1. full-Heusler Ru₂VSi: LDA average volume per atom 12 Å³/atom